formula	symmetry	case	method	remark	formation energy [eV per atom]
Sr₂GeO₄	#14	-	r2SCAN	-	-2.7
Mg₈Hg₄Te₇SSe₄	#156	-	MACE-MPA-0 (machine-learned potential)	-	-0.7
TaScS₄	#10	2D form, 1L	LDA	doubtful: it includes the strain energy of another functional's geometry	-1.4
Cd8La2LiZn	Pmm2	-	vdW-DF2	doubtful: it includes the strain energy of another functional's geometry	-0.2